Calculated properties

According to r2SCAN+rVV10, an unsupported 6-cation-layer HfO$_{2}$ (001) slab cleaved from the tetragonal P42/nmc phase (indexed with a = 3.6 Å, b = 3.6 Å, c = 5.2 Å, 1 × (O → 2 F) per 25 Å² surface cell on each side) (remark: not checked against measurements; the film left that phase as it relaxed, and what it became depends on the search) has an average surface M–F_2c bond length of 2.12 Å, a mean QTAIM charge of surface F with 2 nearest-neighbour cations of -0.75 e, an average surface M–O_2c bond length of 1.95 Å, a mean QTAIM charge of surface O with 2 nearest-neighbour cations of -1.17 e, an average surface M–O_3c bond length of 2.12 Å and a mean QTAIM charge of surface O with 3 nearest-neighbour cations of -1.34 e.